gaseous Co(NH2)(chd), name: amido(1,3-cyclohexadiene)cobalt by ωB97M-V//ωB97X-D3(BJ) (remark: not checked against measurements; a ground state's spin is unsure) -> adiabatic ionization energy 6.44 eV, adiabatic EA 0.54 eV